First-principles data

## the reaction (CH3)2NNH2* → N(CH3)2* + NH2* on Ir(111) precovered with 7.8 NH per nm², 1.03 nm² cell
harmonic transition-state theory on RPBE//rev-vdW-DF2 results
remark: the layer has a lower arrangement that the search missed; any barrier to entering the layer is left out; may be too fast, as any rise to the separated fragments isn't counted
log10 of the reaction probability per collision from the gas (300 °C, if the layer doesn't block it): -21.0

## hexagonal gallium nitride, nearest-neighbor $\mathrm{Mn_{Ga}}$–$\mathrm{v_{Ga}}$ pair, in its lowest form at each charge
DFT-HSE06 results
remark: the spin is unsure; not checked against measurements
change in formation energy at a hydrostatic volume change of -1.5% (charge -1, Fermi level at the valence band top): 40 meV
change in formation energy at a hydrostatic volume change of +1.5% (charge -1, Fermi level at the valence band top): -57 meV
change in formation energy at -2% biaxial strain in the (001) plane (charge -1, Fermi level at the valence band top): 133 meV
change in formation energy at +2% biaxial strain in the (001) plane (charge -1, Fermi level at the valence band top): -411 meV
change in formation energy at -1% strain under uniaxial stress along [100] in the most favourable orientation (charge -1, Fermi level at the valence band top): -25 meV
change in formation energy at +1% strain under uniaxial stress along [100] in the most favourable orientation (charge -1, Fermi level at the valence band top): -104 meV

## diamond cubic silicon, nearest-neighbor $\mathrm{Sb_{Si}}$–$\mathrm{Sb_{Si}}$ pair, net spin 0 μB at charge +2 and 1 μB at charge +1
DFT-HSE06 results
remark: the pair isn't bound at some charges; depends on the cell's size; from an extrapolated curve; such barriers missed their lab check, and real ones can be far lower
classical capture barrier from the configuration-coordinate curves (electron capture at charge +2): 1.99 eV

## polar Pca2₁ HfO$_{2}$ with cation-site fractions of 6.25% La and 6.25% Nb, (001) film at -2% biaxial strain, one quasi-random Hf28La2Nb2O64 cell, uniform polarization reversal with oxygen crossing the cation planes, through Pbcm
DFT (LDA) results
remark: not checked against measurements
switching barrier: 132.2 meV per formula unit
energy of the reversed state relative to the start, with the dopants left in place: 1.3 meV per formula unit
spontaneous polarization (half the charge switched along c): 68.4 μC/cm²

## the gas-phase protolysis Si(OCH3)(OH)3 + H2O → Si(OH)4 + CH3OH
ωB97X-D3(BJ) results
activation entropy at 298 K and 1 bar (from separated reactants, singlet path): -177.2 J/(mol K)
zero-point contribution to the activation enthalpy (from separated reactants, singlet path): 7.9 kJ/mol

## bare monoclinic HfO2(001), surface Hf atom (bonded to 5 O and H, and to 2 C of the adsorbate; 0.8 Å below the adsorbate-free surface's top heavy atom) beside intact adsorbed ZnEt2, coverage 0.95 per nm²
r²SCAN ΔSCF on r²SCAN+rVV10 geometries results
remark: its lab check passed, but had no case like this; the surface is metastable, as it has a lower form; its calibration, in a metal, may not carry over; less sure for a transition metal in a compound
core-level Hf 4f7/2 binding energy (from the vacuum level of the adsorbate-free surface, calibrated to one measured line): 22.22 eV

## diamond-cubic germanium, $\mathrm{Cr_{Ge}}$, at the measured lattice, charge -1, spin 3/2, about C3v symmetry, nucleus: Ge with 4 Ge at 2.45 to 2.46 Å, 6.17 Å from the atom with the most spin, mean of 6 alike
DFT-HSE06 results
remark: may be spin-contaminated; sensitive to the k-mesh; the isotropic part lacks core polarization
isotropic ⁷³Ge hyperfine coupling a: 1.40 MHz
axial ⁷³Ge hyperfine coupling b (A∥ = a + 2b): 0.37 MHz

## α-aluminum oxide in R$\bar{3}$c, $\mathrm{Ca_{Al}}$, charge 0, spin 1/2, about C1 symmetry
DD-PBE0 on HSE06 geometries results
net spin on all the Al atoms: -0.02 electrons
net spin on all the Ca atoms: 0.01 electrons
net spin on all the O atoms: 1.00 electrons

## beta-silicon nitride in P6$_{3}$/m, nearest-neighbor $\mathrm{v_{Si}}$–$\mathrm{H_{i}}$ pair, net spin 1 μB at charge 0 and 0 μB at charge -1
HISS results
mass-weighted displacement ΔQ between the charge states (0/-1): 1.03 amu^½ Å
largest displacement of an atom between the charge states (0/-1): 0.11 Å

## wurtzite BeO in P63mc, interstitial Ag
DD-RSH-CAM results
remark: a lower state may be missing; the guest may have taken a host atom's site; the carriers may be the host's own; this method missed its lab check on levels
zero phonon line (hole capture at charge 0): 7.95 eV
relaxation energy (hole capture at charge 0): 1.35 eV
emission peak if radiative (hole capture at charge 0): 6.60 eV
emission width at 300 K (hole capture at charge 0): 0.90 eV

## wurtzite aluminum nitride in P6$_{3}$mc, nearest-neighbor $\mathrm{Ca_{Al}}$–$\mathrm{Si_{Al}}$ pair, charge +1, spin 1/2, about C1 symmetry, nucleus: Al with 4 N at 1.86 to 1.94 Å, 1.94 Å from the atom with the most spin
DFT-HSE06 results
quadrupole coupling eQVzz/h of ²⁷Al: 9.24 MHz
field-gradient asymmetry η: 0.33
net spin on the atom (in its Voronoi cell): -0.001 electrons
net s spin on the atom (in its PAW sphere): -0.002 electrons
net p spin on the atom (in its PAW sphere): -0.005 electrons
net d spin on the atom (in its PAW sphere): 0.003 electrons

## monoclinic zirconium dioxide in P2$_{1}$/c, $\mathrm{Fe_{Zr}}$, net spin 6 μB at charge +2 and 5 μB at charge +1
HISS results
mass-weighted displacement ΔQ between the charge states (+2/+1): 2.58 amu^½ Å
largest displacement of an atom between the charge states (+2/+1): 0.14 Å